Computed values

| compound | space group | case | method | remark | defect formation energy [eV] |
|---|---|---|---|---|---|
| ordered Hf0.25Zr0.75O2 | Amm2, orthorhombic | neutral vacancy on the oxygen sublattice (site 3 of 6), 24-atom cell, from the pure elements | DFT (PBE) | - | 5.85 |
| half-Heusler ScNiSb | - | neutral antimony antisite on the scandium site, 48-atom cell, from the pure elements | DFT (PBE) | doubtful: it includes the strain energy of another functional's geometry | 3.52 |
| hafnium disulphide | P63mc, hexagonal | neutral sulfur self-interstitial, 24-atom cell, Hf-rich | PBE+D3(BJ) | - | 3.68 |
| GaAl2N3 | Cm, monoclinic | neutral vacancy on the aluminum sublattice (site 4 of 4), 36-atom cell, from the pure elements | DFT (PBEsol) | - | 9.53 |
| Ba5Al5Pb | P-6m2, hexagonal | neutral vacancy on the aluminum sublattice (4-fold site), 33-atom cell, from the pure elements | DFT (PBE) | - | 1.43 |
| ordered ZnSe0.5Te0.5 | P3m1, trigonal | neutral vacancy on the zinc sublattice (next to 1 Se and 3 Te), 36-atom cell, from the pure elements | SevenNet-0 (machine-learned potential) | - | 1.54 |
| ordered Ga0.2Al0.8As | Cm, monoclinic | neutral interstitial hydrogen atom, 30-atom cell, from the pure elements | DFT (PBE) | - | 1.72 |
| Ga4TeSe2S | P3m1, trigonal | neutral gallium antisite on the tellurium site, 32-atom cell, from the pure elements | PET-OMat-S+D3(BJ) (machine-learned potential) | - | 1.79 |